Computed values

| crystal | case | functional | remark | result |
|---|---|---|---|---|
| isolated neutral Cr–Mo atom pair | screened-to-unscreened ratio of the internuclear potential, for the lowest state found | scalar-relativistic r2SCAN | not checked against measurements | screening function (0.25 Å apart) 0.178; screening function (0.3 Å apart) 0.141; screening function (0.35 Å apart) 0.110; screening function (0.4 Å apart) 0.0871; screening function (0.45 Å apart) 0.0704; screening function (0.5 Å apart) 0.0573 |
| amorphous In-Ga oxide (In:Ga = 1:1) | Ga atom (bonded to 4 O; 3.04 Å from the defect) at an O vacancy holding two H (charge 0; as two H on metals; the missing O was bonded to 2 In and 1 Ga; nearest metals Ga at 1.9 Å, In at 2.1 Å, In at 2.2 Å, Ga at 3.6 Å and In at 3.7 Å) | HSE06 on r2SCAN geometries | such values missed their lab check; a learned potential made the glass; the sign means little, as η is near 1 | quadrupole coupling C_Q of ⁷¹Ga -18.5 MHz |
| am-SiO$_{2}$ with a surface OH concentration of 4.1 per nm² | Si atom (in C7H9O2Si; bonded to 2 O and C, and to O of the surface) of the adsorbed product of the step O-SiPh(OMe)2* + H2O → O-SiPh(OH)(OMe)* + MeOH (earlier: SiPh(OMe)3 binds at O-H and loses OMe as MeOH), coverage = 0.69/nm2 | r2SCAN on r2SCAN+rVV10 geometries | one small patch, and a learned potential made the glass; the surface is metastable, as it has a lower form; the product may have lower forms | Bader charge of Si (ground state) 3.10 e; Bader charge of Si (with the core hole, counting its charge) 2.94 e; adsorbate's gain of Bader electrons with the core hole (which overstates the charge transfer) 0.20 |
| Si–H bond scission by OH⁻(aq) in the SiGe model cluster Si(GeH$_{3}$)$_{2}$(SiH$_{3}$)–H | 3 extra explicit H2O, [etchant] = 1 M, associative pathway | LC-ωPBE-D3(BJ)/SMD//B3LYP-D4 | this method missed its lab check; in ωB97M-V/SMD it lies below a neighboring minimum, so is no barrier from that side | Gibbs energy of the third transition state relative to the separated reactants (H transfer, 25 °C) 65.0 kJ/mol |
| Si | Pt–C complex (Pt$_{\mathrm{Si}}$–C$_{\mathrm{i}}$), charge +1, spin 1/2, about Cs symmetry, nucleus: Si with 4 Si at 2.34 to 2.36 Å, 3.19 Å from the atom with the most spin, mean of 2 alike | r2SCAN on HSE06 geometries | the isotropic part lacks core polarization | isotropic ²⁹Si hyperfine coupling a -38.3 MHz; axial ²⁹Si hyperfine coupling b (A∥ = a + 2b) -4.35 MHz |
| a-InGaZnO (In:Ga:Zn = 2:1:1) | O atom (bonded to 2 In and 2 Zn; 2.80 Å from the defect) at an O vacancy (charge +2; the missing O was bonded to 2 In and 1 Ga; nearest metals In at 2.2 Å, Ga at 2.7 Å, Zn at 2.7 Å, In at 2.7 Å and Zn at 3.0 Å) | r2SCAN | such values missed their lab check; a learned potential made the glass | quadrupole coupling C_Q of ¹⁷O -2.65 MHz; field-gradient asymmetry η 0.42 |
| (Si, Ti)-codoped t-ZrO$_{2}$ (P42/nmc) with dopants on 6.25% and 6.25% of cation sites, respectively | 0 GPa, Zr$_{28}$Si$_{2}$Ti$_{2}$O$_{64}$ quasirandom supercell, single configuration | r2SCAN+rVV10 | the tetragonal cell is distorted, and is tetragonal only on average | mean Bader charge of Si 3.31 e; mean Bader charge of Zr 2.70 e; mean Bader charge of Ti 2.37 e; mean Bader charge of O -1.36 e |
| (NH$_{2}$ + H)/AlN(10$\bar{1}$0) (one Al-NH$_{2}$ bond per top Al, one N-H bond per top N) | Al atom (in CH5AlN; bonded to N and C, and to 2 N of the surface) of the adsorbed product of the step N-AlMe2* + NH3 → N-AlMe(NH2)* + CH4 (earlier: AlMe3 monomer binds at N-H and loses Me as CH4), coverage = 1.08/nm2 | PBEsol ΔSCF on r2SCAN+rVV10 geometries | not checked against measurements; the product may have lower forms | core-level Al 2p3/2 binding-energy shift (relative to Al bonded to 3 C in gaseous AlMe3) -2.16 eV |
| the reaction MoOBr4* → MoOBr3* + Br* on Mo/Si-terminated tetragonal MoSi2(110) | - | harmonic transition-state theory on r2SCAN+rVV10//rev-vdW-DF2 | the same calculation in rev-vdW-DF2 missed its lab check on barriers; the barrier may be too low, as DFT didn't follow the whole path | log10 of the forward rate constant in s⁻¹ (200 °C) 8.3; log10 of the forward rate constant in s⁻¹ (300 °C) 9.1; log10 of the forward rate constant in s⁻¹ (400 °C) 9.6; log10 of the backward rate constant in s⁻¹ (300 °C, per site at unit coverages) 2.6; log10 of the reaction probability per collision from the gas (300 °C) 0.0 |
| bare Ru(0001) | reaction C2H5S* + H2O → EtSH + OH* at a full inhibitor layer of ethanethiol (bound by EtSH → C2H5S* + ½ H2; 6.3 per nm²), 1.57 nm² cell | optB88-vdW//r2SCAN+rVV10 | r2SCAN+rVV10 missed its lab check on layers' densities and losses | reaction energy (from the separated reactants to the adsorbed products) 0.72 eV; reaction energy (from the separated reactants to the separated products) 1.01 eV; desorption energy of the gaseous product 0.29 eV |
| Mg_6 cluster on monolayer WSe$_{2}$ | unreacted with the surface | HSE06+D3(BJ)//r2SCAN+rVV10 | the same calculation in r2SCAN+rVV10 missed its lab check; rests on an intact structure that is metastable against reacting with the surface | energy of the heaped or upright form less the flat-lying form 0.42 eV |
| rutile TiO2 with 2 Sc for Ti and 2 Cl for O in 8 formula units | lowest arrangement found, stress-free, space group Imma, the ideal rutile cell's axes a ≤ b, single domain at 0 K and fixed strain | LDA | the same calculation in r2SCAN+rVV10 missed its lab check; undoped rutile TiO2 comes out much too soft | permittivity between fields of ±1 MV/cm (along b) 88.3; polarization induced by 1 MV/cm (along b) 7.73 μC/cm²; energy density stored at 1 MV/cm (along b) 3.73 J/cm³ |